DFT results

CoNiAl<sub>2</sub> (space group Imm2)
functional: MACE-MPA-0 (machine-learned potential)
remark: without LO-TO splitting
highest Γ-point phonon frequency: 348 1/cm

InTe (space group C2/m), -4.5% biaxial strain in the (001) plane, other dimensions held
functional: PBE+D3(BJ)
remark: without LO-TO splitting
highest Γ-point phonon frequency: 208 1/cm

InGa3AlSb5 (space group R3m)
functional: PET-OMAD-S+D3(BJ) (machine-learned potential)
remark: without LO-TO splitting
highest Γ-point phonon frequency: 329 1/cm

InGaSb<sub>2</sub> (space group P3m1)
functional: PET-OMat-S (machine-learned potential)
remark: without LO-TO splitting
highest Γ-point phonon frequency: 190 1/cm